{"compound": "interstitial Mo in amorphous As2Se3", "system": "for q = +4, averaged over cells with only the lowest-energy site of each counted", "method": "r2SCAN", "remark": "a learned potential made the glass; the guest binds to a flaw of the glass in some cells", "Bader charge of Mo [e]": 1.17, "net spin moment [μB]": 0.0}
{"compound": "additional Mo atom in BPSG containing three B and two P atoms for every 14 Si atoms", "system": "for q = +3, averaged over cells with only the lowest-energy site of each counted", "method": "r2SCAN", "remark": "the glass is a bond-switching model", "Bader charge of Mo [e]": 2.01, "net spin moment [μB]": 3}
{"compound": "interstitial Mo in amorphous GeSe", "system": "for q = 0, averaged over cells with only the lowest-energy site of each counted", "method": "r2SCAN", "remark": "a learned potential made the glass", "Bader charge of Mo [e]": 0.87, "net spin moment [μB]": 1}
{"compound": "bare Mo(110)", "system": "surface Mo atom (bonded to 2 H and 10 Mo; 0.1 Å above the adsorbate-free surface's top heavy atom) beside reacted SiH3(NMe2) (split into C2H6NSi (on Mo) and 3 × H (on Mo)), coverage 0.89 per nm²", "method": "r²SCAN on r²SCAN+rVV10 geometries", "remark": "other products may be lower", "Bader charge of Mo (ground state) [e]": 0.26, "Bader charge of Mo (with the core hole, counting its charge) [e]": -0.17}
{"compound": "bare Rh(111)", "system": "Mo atom (bonded to O and 4 Cl, and to Rh of the surface) of intact adsorbed MoOCl4, coverage 1.01 per nm²", "method": "r²SCAN on r²SCAN+rVV10 geometries", "remark": "at best metastable, as a reacted form is lower", "Bader charge of Mo (ground state) [e]": 1.92, "Bader charge of Mo (with the core hole, counting its charge) [e]": 1.56, "adsorbate's gain of Bader electrons with the core hole (which overstates the charge transfer)": 1.07}
{"compound": "interstitial Mo in amorphous MgAl2O4", "system": "for q = +4, averaged over cells with only the lowest-energy site of each counted", "method": "r2SCAN", "remark": "a learned potential made the glass", "Bader charge of Mo [e]": 2.30, "net spin moment [μB]": 2}
{"compound": "NbSi2", "space_group": "P6222", "system": "Mo on Si's site", "method": "r2SCAN", "Bader charge of Mo [e]": 0.08, "magnetic moment of Mo [μB]": 0, "relaxation volume [Å³]": 5.8, "shortest Mo-Si distance [Å]": 2.63, "shortest Mo-Nb distance [Å]": 2.66}
{"compound": "interstitial Mo in amorphous Y2O3", "system": "for q = +5, averaged over cells with only the lowest-energy site of each counted", "method": "r2SCAN", "remark": "a learned potential made the glass", "Bader charge of Mo [e]": 2.51, "net spin moment [μB]": 1}
{"compound": "cubic diindium trioxide", "system": "molybdenum–magnesium complex (Mo(In)–Mg(In)), charge +2, on the In site with 6 O at 2.18 Å and the In site with 6 O at 2.13 to 2.23 Å, atom: Mo with 6 O at 1.82 to 2.16 Å, part of the defect", "method": "r2SCAN", "Bader charge of Mo (ground state) [e]": 2.78}